First-principles data

Task: estimate the r2SCAN on r2SCAN+rVV10 geometries result for an O atom (bonded to N) of intact adsorbed N2O on a-HfO<sub>2</sub> functionalized with OH at 6.7 groups/nm² (coverage 0.84 per nm²) (remark: one small patch, and a learned potential made the glass; less sure, as electrons probably drifted into a level that the hole pulls down).
Answer: Bader atomic charge q(O) in the core-hole final state, hole charge counted -0.24 e and adsorbate Bader electron gain in the core-hole state (overstates charge transfer) 0.26

Task: estimate the r2SCAN on r2SCAN+rVV10 geometries result for a surface O atom (bonded to Si, and to Si of the adsorbate; 0.3 Å below the adsorbate-free surface's top heavy atom) beside the adsorbed product of the step O-Si(nPr)Cl2* + H → O-SiCl2* + C3H8 (earlier: Si(nPr)Cl3 binds at O-H and loses Cl as HCl) on α-cristobalite SiO2(101) with 4.9 single silanols per nm² (coverage 0.61 per nm²) (remark: the product may have lower forms).
Answer: Bader charge on O in the ground state -1.62 e and Bader atomic charge q(O) in the core-hole final state, hole charge counted -0.93 e